Calculated properties

With r2SCAN+rVV10, we obtain for acetylacetone (enol) adsorbed on fluorinated monoclinic ZrO2(-111), with 18.0 F per nm² (non-dissociative adsorption, θ = 0.75 nm⁻²) (remark: the surface is metastable, as it has a lower form; a bond of the surface opens) a shortest bond from adsorbate O to surface Zr of 2.14 Å, a shortest hydrogen bond (O-H···F, from the adsorbate's H to the acceptor) of 1.82 Å, a largest change in O-H bond length on adsorption of -0.055 Å, a largest change in C-O bond length on adsorption of 0.033 Å and a largest change in C-C bond length on adsorption of -0.029 Å.